compound, symmetry, system, theory, remark, defect formation enthalpy ΔHf [eV]
CdHg2ZnTe4, #115, "neutral Hg on the Zn site, 32-atom cell, chemical potentials of the pure elements", DFT-LDA, -, 0.51
Ti4GaSiC2, P-6m2, "neutral Ti-on-Ga antisite, 32-atom cell, from the pure elements", revTPSS, doubtful: it includes the strain energy of another functional's geometry, 1.63